Calculated properties

Formula  Symmetry  Case  Method  Energy difference ΔE with respect to the unstrained lattice [meV atom⁻¹]  Tension-positive uniaxial stress [GPa]
Ca6SiGeO2  Imm2, orthorhombic  uniaxial [100] strain of +1.6%  MACE-MPA-0 (machine-learned potential)  1.696  1.563
Ba2ZrTiO6  P4/mmm  +1.6% uniaxial strain along [001]  DFT-PBEsol  2.789  4.118